Simulation summary

Q: What does r2SCAN+rVV10 give for HoHg(111) deposited on MnPS3(001)?
A: The minimum distance across the interface d_min is 2.66 Å and the interfacial dipole energy is -1.82 eV.